According to r2SCAN+rVV10, La2Ge2Te [R-3m] has an Im ε_inter at ħω = 3 eV of 9.8 and an Im ε_inter at ħω = 5 eV of 9.6.

At the r2SCAN + SOC level, triclinic NbHBr6 [No. 2] shows a valence-band spin-splitting energy of 0.00 meV, a VB spin-splitting coefficient α of 0.00 eV Å, a magnitude of the conduction-band spin splitting of 0.00 meV and a conduction-band spin-splitting coefficient α of 0.00 eV Å.

According to DFT (r2SCAN), orthorhombic BaMg2Cu [No. 63] has an average Bader volume of Ba of 32.2 Å³, an average Bader volume of Mg of 17.5 Å³ and an average Bader volume of Cu of 42.9 Å³.

According to r2SCAN shifted to the HSE06 gap, RbEu(SO4)2 [C2/c] has a refractive index at 589 nm in a direction 29° from the a axis of 1.65, a refractive index at 589 nm at 17° to the c axis of 1.73 and a n_b(589 nm) of 1.75.

According to DFT (r2SCAN), rhombohedral La2Zr3Zn2 [No. 160] has a K_0 of 63 GPa.

At the DFT (r2SCAN) level, tetragonal MgHfIn2 [No. 123] shows a calculated VBM–CBM gap of 0.00 eV.

At the r2SCAN+U level, Ba3Cr2PuO9 [P-3m1] shows an occupation n_5p per Ba atom of 5.9, a normalized first moment of the occupied Ba 5p projected density of states about the VBM of -11.08 eV, an occupation n_3d per Cr atom of 4.1, a normalized first moment of the occupied Cr 3d projected density of states about the VBM of -2.36 eV, an occupation n_6d per Pu atom of 1.8 and a normalized first moment of the occupied Pu 6d projected density of states about the VBM of -4.22 eV.

According to r2SCAN+U, trigonal KPuVBr6 [No. 163] has a shortest V–Br distance of 2.67 Å, a shortest Pu–Br distance of 2.89 Å and a shortest K–Br distance of 3.29 Å.

According to DFT (r2SCAN), orthorhombic PdCu2Au [No. 59] has a volume-normalized absorption cross section of a small nanosphere in water (400–700 nm) of 22 μm²/μm³ and a volume-normalized absorption cross section of a small nanosphere in water (700–1350 nm) of 4.8 μm²/μm³.

According to DFT (r2SCAN), tetragonal La2Pd4Pt2B [No. 139] has a mean atomic volume of 17.5 Å^3/atom.

According to r2SCAN+rVV10, trigonal SiBiP [No. 156] has a V_zz at the Si nucleus of -0.48 ×10²¹ V/m², an asymmetry parameter of the electric field gradient at Si of 0.02, a V_zz at the Bi nucleus of -33.5 ×10²¹ V/m², an asymmetry parameter of the electric field gradient at Bi of 0.00, a magnitude of the Bi quadrupole coupling constant of 342 MHz and a frequency of the uppermost Bi NQR line of 57.0 MHz.

According to hybrid DFT (HSE06), rhombohedral Ba3LuCrS6 [No. 167] has a calculated lowest direct bandgap of 2.93 eV.

At the DFT (r2SCAN) level, rhombohedral AgIrS2 [No. 166] shows a bandgap pressure coefficient α_P of 6.8 meV/GPa, a calculated dE_g/d ln V of -0.73 eV, a calculated derivative of the smallest direct gap with respect to ln V of -0.07 eV and a K of 106 GPa.

According to hybrid DFT (HSE06), monoclinic AgCu2HS2O10 [No. 12] has a calculated lowest direct bandgap of 1.65 eV and a calculated band gap with SOC of 1.42 eV.

According to r2SCAN+rVV10, triclinic C22H42N4NiO6 [No. 2] has an occupation n_2p per C atom of 2.8, a normalized first moment of the occupied C 2p projected density of states about the VBM of -6.12 eV, an occupation n_2p per O atom of 4.8 and a normalized first moment of the occupied O 2p projected density of states about the VBM of -4.95 eV.

According to DFT (r2SCAN), orthorhombic Th3Pt4Al4 [No. 71] has a volume-normalized absorption cross section of a small nanosphere in water (400–700 nm) of 14 μm²/μm³ and a volume-normalized absorption cross section of a small nanosphere in water (700–1350 nm) of 6.3 μm²/μm³.